Crystal & Space group & System & Method & Remark & Result \\
\hline
hydroxylated monoclinic HfO$_{2}$($\bar{1}$11) surface with terminal and bridging OH densities of 2.3 and 2.3 nm⁻², respectively & - & reaction O-SiH2(NHtBu)* + H2O → O-SiH2(OH)* + tBuNH2 (co-reactant's ligand exchange; following O-H* + SiH2(NHtBu)2 → O-SiH2(NHtBu)* + tBuNH2; the grafted Si is bonded to two O of the surface), lateral cell area of 1.31 nm² & r2SCAN+rVV10 & other bonds change too & difference in zero-point energy between the separated products and the separated reactants (products minus reactants) 0.11 eV \\
interstitial hydrogen near the 4H-SiC(0001)/Al$_{2}$O$_{3}$ interface & - & 5.1 Å from interface 2 into the 4H-SiC, C-face (000$\bar{1}$) 4H-SiC in contact with Al$_{2}$O$_{3}$, 1×C + 1×Si bonds for Q = +1, 3×Si bonds for Q = -1 & HISS & one site in one model; shallow levels aren't counted & thermodynamically stable charge state with E$_{F}$ at the 4H-SiC valence band maximum 1 e; most stable charge state when E$_{F}$ lies at the CBM of 4H-SiC -1 e \\
quartz-type germanium(IV) oxide & - & $\mathrm{V_{Ge}}$ center, net spin moment: 1 μB for charge -3, 0 μB for charge -4 & DFT-HSE06 & one charge is never the lowest (negative U); an unsure charge correction & mass-weighted displacement ΔQ between charge states -3 and -4 9.98 amu^½ Å; maximum atomic displacement between charge states -3 and -4 0.80 Å \\
SiO$_{2}$ on (110)-oriented Si$_{0.75}$Ge$_{0.25}$ strained to match the silicon lattice & - & added F atom (bonded to 1 Si at 1.58 Å; 5.8 Å into the amorphous SiO2 from the interface) at an O dangling bond (backed by one Si) with F in place of the O (charge 0; 5.8 Å into the amorphous SiO2 from the interface) in a stack & DFT-HSE06 & one small model of the interface & ground-state IAO charge of F -0.54 e \\
migration of Al atoms along the symmetric Σ7 [$\bar{1}$11] tilt grain boundary on the (321) plane in fcc Rh & - & - & RPBE & the same calculation in r2SCAN missed its lab check & energy of substitutional Al above the most favourable Al configuration there 0.00 eV; relative stability of the Al_Rh–V_Rh pair (energy above the most stable Al state there) 0.83 eV; ΔE$_{int}$ for Al (interstitial or interstitialcy, relative to the most stable Al state there) 0.81 eV \\
Si–Ge bond cleavage in SiH$_{2}$(GeH$_{3}$)-GeH$_{3}$ (a cluster model of SiGe) by OH⁻ in aqueous solution & - & microsolvated by 6 extra waters, 1 mol/L etchant, associative route & PBE0-D3(BJ)/SMD//B3LYP-D4 & this method missed its lab check & G$_{rel}$ of the product complex (25 °C, reference: infinitely separated reactants) -42.6 kJ/mol \\
Ge4SeS3 & P-1 & F on S's site, an ordered alloy, on the 2i site with 3 Ge neighbours at a mean 2.44 Å & r2SCAN+rVV10 & - & net atomic charge of F from Bader analysis, defect charge state +1 -0.77 e; net atomic charge of F from Bader analysis, defect charge state -1 -0.79 e \\
the reaction Ru(tmm)(CO)3* + O* → Ru(CO)3* + CH2C(CH2)CH2O* on Ru(10-11) & - & tmm: trimethylenemethane & harmonic transition-state theory on optB88-vdW//rev-vdW-DF2 & the same calculation in rev-vdW-DF2 missed its lab check on barriers; a ligand is bound by another atom than usual; only an estimate, as no saddle converged & log10 of the backward rate constant in site⁻¹ s⁻¹ at 300 °C and unit coverages 3.0 \\
molybdenum (110) with 0.5 monolayer of adsorbed oxygen in threefold hollow sites, forming a (2×1) superstructure & - & one impact of a neutral 25 eV Kr atom, incident along the normal, on a line that passes 0.97 Å from Mo 0.1 Å below the top and 1.70 Å from Mo at the top, slab at 0 K, depths below the host's highest atom, negative above it & r2SCAN molecular dynamics & one trajectory, not a mean & E$_{k}$(projectile) at t = 54.9 fs 1.76 eV; E$_{k}$(projectile) at t = 87.9 fs 1.76 eV; E$_{k}$(projectile) at t = 114.9 fs 2.42 eV; E$_{k}$(projectile) at t = 141.9 fs 2.68 eV; E$_{k}$(projectile) at t = 189.9 fs 2.73 eV; E$_{k}$(projectile) at t = 213.9 fs 2.71 eV \\
CdTe (space group F-43m) doped with 2.3×10²⁰ cm⁻³ I occupying 1.56% of the Te sublattice & - & periodically repeated neutral impurity, at the pure host's r2SCAN+rVV10 lattice constants, SOC not included & DFT-r2SCAN & the same calculation in HSE06 missed its lab check & E$_{F}$ relative to the VB edge 1.970 eV; increase in the optical absorption threshold energy 0.834 eV; electron conductivity effective mass 0.277 m0; ω$_{p}$ (unscreened) 1.06 eV \\
gaseous SiMe3(NMe2) & - & name: (dimethylamino)trimethylsilane (DMATMS) & binary-encounter-Bethe (BEB) theory on Hartree-Fock orbitals with an ωB97M-V threshold & this method missed its lab check & maximum of the total ionization cross section σ$_{ion}$(E) for electron collisions 19.7 Å² \\
[Ti(NH$_{3}$)(OH)(H$_{2}$O)$_{4}$]2+ in water & - & spin-1/2 octahedral complex & B3LYP-D4/C-PCM with no outer waters & - & max. harmonic vib. freq. 3828 cm⁻¹ \\